Q: What does r2SCAN on r2SCAN+rVV10 geometries give for one triplet O2 molecule in SiO₂ in a low-density amorphous state (at the limiting aperture of a single model cell, centered 3.15 Å from the closest atom of the undeformed glass, with a nearest contact of 3.12 Å from diffusant O to network O) (remark: not checked against measurements; the glass is a bond-switching model; the search can miss sites where the gas takes an electron or reacts; the top is approximate, as no saddle converged)?
A: The energy barrier for permeation from the gas phase to the highest saddle point on the most favourable path through the glass is -0.05 eV and the diffusion barrier (highest point on the lowest-barrier path through the glass, relative to the lowest-energy site) is 0.04 eV.